Computed values

At the evGW0@r²SCAN level, monoclinic NaGaCl3Br (Cm, no. 8) shows a calculated VBM–CBM gap of 7.46 eV.

According to r2SCAN, monoclinic La2Ni4Sb2CN (C2/m, no. 12) (uniaxial strain ∥ [010]: -0.75%) has a cell length a of 12.04 Å, a lattice parameter b of 3.931 Å, a c-axis lattice parameter of 7.000 Å, a density of 7.841 g cm⁻³, an avg. NN distance r_NN of 2.135 Å and a minimum first-shell distance around N of 1.913 Å.

At the SevenNet-l3i5 (machine-learned potential) level, monoclinic SnPtO4 (P2/m, no. 10) (remark: doubtful) shows a VRH shear modulus G of 83.83 GPa, an isotropic Young's modulus in the Voigt–Reuss–Hill (VRH) scheme of 220.6 GPa, a Poisson's ratio (Hill) of 0.315, an isotropic aggregate V_P of 5.981 km s⁻¹, a polycrystalline transverse sound velocity of 3.106 km s⁻¹ and a θ_D from the mean sound velocity of 451.6 K.

At the SOGGA level, orthorhombic LiNaBi2Te4 (Cmmm, no. 65) shows a N(E) within ~0.4 eV of E_F of 0.491 states/eV per atom.

According to r²SCAN+D3(BJ), rhombohedral BaIn2O4 (R-3m, no. 166) (shear strain of +3.6% between the [1-100] and [11-20] directions) has a m_e* of 0.41 mₑ.

At the HSE06 level, Ba3Mn2S6 (I4/mmm) (spins alternating (100) planes) shows a largest on-site spin moment of 4.018 μB.

At the SCAN level, monoclinic Ga4NP2As (Cm, no. 8) (remark: doubtful: it includes the strain energy of another functional's geometry) shows an E_form of -0.33 eV per atom.

According to r²SCAN+D3(BJ), monoclinic C10H8I2N2Pt (C2/c, no. 15) (remark: without LO-TO splitting) has a highest Γ-point phonon frequency of 3210 cm^-1.

According to HSE06, RbCdInI4Br2 (C2) (-1.5% biaxial strain in the (001) plane) has a d_max from I to its first coordination shell of 2.985 Å and a lattice strain perpendicular to the (001) planes of 1.916 %.

According to HSE12+SOC, orthorhombic PbSnS3 (Cmcm, no. 63) has a calculated VBM–CBM gap of 1.92 eV. Experiment gives PbSnS3 (orthorhombic, Pnma) a band gap of 1.05 eV.

According to HSEsol, Mo3Rh (Pm-3n) has a calculated VBM–CBM gap of 0.00 eV.

According to N12, rhombohedral Pb4GeS4Se (R3m, no. 160) has an orientationally averaged effective hole mass (harmonic average) of 0.186 mₑ.

According to vdW-DF3-opt1, tetragonal Hf2Pt2GaBi (P-4m2, no. 115) (remark: without LO-TO splitting) has a highest Γ-point phonon frequency of 182 cm^-1.

According to HSEsol, tetragonal Rb2PbBr2I2 (I4/mmm, no. 139) has a calculated VBM–CBM gap of 2.60 eV.

According to PBE0, monoclinic Ca4Mg2As2BiSb (Cm, no. 8) (uniaxial strain ∥ [001]: +1%) has a calculated E_g^dir of 2.242 eV.

According to r2SCAN, Hf6Co4Cu5Au (Amm2) has a N(E) within ~0.4 eV of E_F of 0.678 states/eV per atom.

At the HLE17 level, alpha-tungsten(VI) chloride (at 4.5 GPa) (remark: doubtful) shows a m_e* of 1.10 mₑ.

According to LDA, orthorhombic NbCoNiCu (Pmmm, no. 47) has a calculated VBM–CBM gap of 0.00 eV.

At the HSE06 level, tetragonal La3AuN3 (P4/mmm, no. 123) shows a c33 of 293.1 GPa, a c44 of 61.84 GPa, a Poisson's ratio (Hill) of 0.269, an isotropic aggregate V_P of 5.103 km s⁻¹, a polycrystalline transverse sound velocity of 2.871 km s⁻¹ and a θ_D from the mean sound velocity of 360.9 K.

According to CHGNet 0.3.0 (machine-learned potential), tetragonal MgHg2ZnTe4 (P-4m2, no. 115) (uniaxial strain ∥ [001]: -1%) has a V/N of 34.2 A^3/atom.

According to GW (G₀W₀@r²SCAN), monoclinic SbAlCl6 (C2/m, no. 12) (under biaxial strain of +1% in the (010) plane, other dimensions fixed) has a calculated E_g^dir of 6.181 eV.

At the DD-r²SCANH level, orthorhombic Y2Ga4ScAlN8 (Amm2, no. 38) (under uniaxial strain of -3% in the [001] direction, other dimensions fixed) shows an onset of the high-absorption region (α ≥ 10/μm) of 4.393 eV, a reflectivity at 589 nm of 16.93 %, a real part of the complex refractive index at 589 nm of 2.398, an imaginary refractive index (589 nm) of 0.000, a real part of the complex refractive index at 193 nm of 2.970 and an imaginary refractive index (193 nm) of 1.482.

According to r2SCAN, trigonal InAl2NP2 (P3m1, no. 156) has a N(E) within ~0.4 eV of E_F of 0.054 states/eV per atom.

According to MACE-MPA-0 (machine-learned potential), γ-titanium monoaluminide (P4/mmm, no. 123) (uniaxial strain ∥ [110]: +2.25%) (remark: without LO-TO splitting) has a highest Γ-point phonon frequency of 277 cm^-1.

According to PBEsol, BeNi2Si (P4/mmm) has a V/N of 9.8 A^3/atom.

At the LDA+U level, rhombohedral CrNiF6 (R-3, no. 148) (under biaxial strain of -3% in the (0001) plane, other dimensions fixed) shows a net magnetization of 0.00 μB/atom.

According to r2SCAN, Ti6CoPd (Pm-3) has an E_form of -0.20 eV per atom.

At the MACE-MPA-0 (machine-learned potential) level, FeSi-type ruthenium monosilicide (biaxial ε_∥ = +0.75%, (111) plane) shows a V/N of 13.3 A^3/atom.

At the HSE06 level, trigonal Cu3Pb3Se5Te (P3m1, no. 156) shows a N(E) within ~0.4 eV of E_F of 0.431 states/eV per atom.

According to HSE06, trigonal NaSr3Ta2O9 (P-3m1, no. 164) has a calculated VBM–CBM gap of 0.00 eV.

According to PET-OMAD-S (machine-learned potential), orthorhombic BaAuGa2 (Cmcm, no. 63) has an E_form of -0.54 eV per atom.

According to HISS, tetragonal Co2Pd2Fe (I4mm, no. 107) has a calculated VBM–CBM gap of 0.00 eV.